With r²SCAN, we obtain for a Cl_N center (next to 3 Hf and 3 Zr) in ordered Hf0.375Zr0.625N (space group R-3m) (substitution level 1/16) (remark: doubtful) a substitution energy of 4.4 eV. With PET-OMAD-S (machine-learned potential), we obtain for TaWAu (space group P4/nmm) (remark: without LO-TO splitting) a highest zone-center phonon of 185 cm-1. With r²SCAN, we obtain for Zn substituting for Ag in Co3Ag (space group P-6m2) (1 in 9) (remark: doubtful: the cells may differ in a second way, such as a distortion that only some of them made, so their differences needn't come from the stated change) a mean distance from the doped site to its 12 nearest neighbours of 2.643 Å. With r²SCAN, we obtain for a Ni_Ag center in BaSrPdAg (space group F-43m) (substitution level 1/8) a lattice constant a of 7.745 Å, a mean distance from the doped site to its 8 nearest neighbours of 3.255 Å and a change in volume per atom of -1.394 %.